formula	case	functional	E_vac − EF [eV]
NbWTe2S2	sheet	PBE	4.9